Simulation summary

r2SCAN+SOC predicts that BaAgCuSeS [C2/m] (remark: doubtful: the cell and its end members may not have kept one structure) has an energy of mixing from BaAgCuSe2 and BaAgCuS2 in the Cmme structure of 7.526 meV/atom. HSE06 predicts that a (100)-oriented surface of Rb2K2OBr2 [I4/mmm] (film thickness 10.3 Å) has a calculated smallest direct gap of 2.049 eV. LDA predicts that Mg2SeIBr [C2/m] has a bulk modulus of 35 GPa. PBEsol gives PuOs2Si2 [I4/mmm] a lattice constant a of 4.081 Å, a lattice constant c of 9.840 Å, a density of 13.79 g/cm³, a mean distance to the nearest neighbour of 2.535 Å and a shortest distance between two atoms of 2.385 Å. r2SCAN+D4 gives the V_Ag^× defect in FrAg2CuSe2 [C2/m] (24-atom supercell) a net spin moment of the cell of 1 μB and a largest spin moment on one atom of 0.229 μB. PET-OMat-S (machine-learned potential) predicts that BaSr2Au6 [P6/mmm] has a formation energy of -0.74 eV/atom. r2SCAN gives the (10-10) surface of Ti2Sn [P63/mmc] (12.2 Å film) (remark: doubtful) a density of states within about 0.2 eV of the Fermi level of 0.934 states/eV per atom. MACE-MPA-0 (machine-learned potential) gives FeCoPd4Ni5 [Cm] a transverse speed of sound in a polycrystal of 2.765 km/s and an elastic Debye temperature of 394.2 K. r2SCAN predicts that NiAuIn4 [P4/mmm] has a formation energy of -0.25 eV/atom. HSE06 predicts that the V_Sn^× defect (next to 2 Cu and 6 Ni) in AgCuNiSn [R-3m] (32-atom supercell) has a density of states within about 0.4 eV of the Fermi level of 0.290 states/eV per atom. HSE12 gives a (100)-oriented surface of HfZrAg [P4/nmm] (film thickness 4.6 Å) a density of states within about 0.2 eV of the Fermi level of 0.768 states/eV per atom. r2SCAN predicts that Hf3Co3Ga [Cmcm] has a lattice constant a of 3.952 Å, a lattice constant b of 9.082 Å and a lattice constant c of 12.06 Å.